Simulation summary

a-Al2O3 with an OH site density of 7.2 sites/nm², reaction [C4H10O3Si]H* + MoCl5 → [C4H10O3Si]MoCl4* + HCl at a full inhibitor layer of butyltrihydroxysilane (bound by Si(nBu)(OH)3 + OH* → SiC4H11O3* + H2O; 3.6 per nm²), less one molecule per cell,, 1.11 nm² cell
functional: r2SCAN+rVV10
remark: one patch of a glass that a learned potential made; the reference layer relaxed to a lower form; the slab has a lower form
reacting H-Cl distance at the transition state: 1.48 Å
reacting Mo-O distance at the transition state: 1.99 Å
reacting O-H distance at the transition state: 1.33 Å
reacting Mo-Cl distance at the transition state: 2.60 Å